First-principles data

RPBE ΔSCF on r²SCAN+rVV10 geometries run on clean (111) surface of iridium, surface Ir atom (bonded to 9 Ir, and to Sn of the adsorbate; 0.1 Å above the adsorbate-free surface's top heavy atom) beside reacted Sn(NMe2)4 (split into C6H18N3Sn (on Ir) and C2H6N (on Ir)), surface coverage 0.98 nm⁻² (remark: its lab check passed, but had no case like this; other products may be lower) finished: Ir 4f7/2 BE (vs. EF, one-point calibration to experiment) = 60.52 eV, Ir 4f7/2 chemical shift referenced to the substrate's own Ir 4f7/2 line = -0.29 eV
PBEsol ΔSCF on r²SCAN+rVV10 geometries run on β-Si3N4(0001) slab terminated by 6.0 NH2 and 6.0 NH per square nanometer of surface, Ir atom (in C10H14IrO4; bonded to 4 O, and to 2 N of the surface) of the adsorbed product of the step N-H* + Ir(acac)3 → N-Ir(acac)2* + Hacac, surface coverage 0.67 nm⁻² (remark: its lab check passed, but had no case like this; its calibration, in a metal, may not carry over; the product may have lower forms; less sure for a transition metal in a compound) finished: Ir 4f7/2 core ionization energy (relative to the vacuum level of the surface with no adsorbate, calibrated using one experimental peak) = 66.03 eV
PBEsol ΔSCF on r²SCAN+rVV10 geometries run on α-cristobalite SiO2(101) surface with 4.9 single silanol groups per nm², Ir atom (in C8H12Ir; bonded to 4 C, and to 2 O of the surface) of the adsorbed product of the step O-H* + Ir(EtCp)(cod) → O-Ir(cod)* + EtCpH (cod = 1,5-cyclooctadiene), surface coverage 0.61 nm⁻² (remark: its lab check passed, but had no case like this; its calibration, in a metal, may not carry over; the product may have lower forms; less sure for a transition metal in a compound) finished: Ir 4f7/2 core ionization energy (relative to the vacuum level of the surface with no adsorbate, calibrated using one experimental peak) = 66.61 eV
PBEsol ΔSCF on r²SCAN+rVV10 geometries run on bare (110) face of IrO2 (remark: its lab check passed, but had no case like this; the thin slab distorts; its calibration, in a metal, may not carry over) finished: Ir 4f7/2 XPS peak position in the bulk (interior line, binding energy from the Fermi level, calibrated to one measured peak) = 61.87 eV
r²SCAN ΔSCF on r²SCAN+rVV10 geometries run on gaseous (1,5-cyclooctadiene)(ethylcyclopentadienyl)iridium (Ir(EtCp)(cod)), Ir atom (bonded to 9 C), molecule in isolation (remark: its lab check passed, but lacked some of these elements; its calibration, in a metal, may not carry over; less sure for a transition metal in a compound) finished: Ir 4f7/2 core-electron binding energy (CEBE) relative to vacuum after calibration to a single measured line = 66.54 eV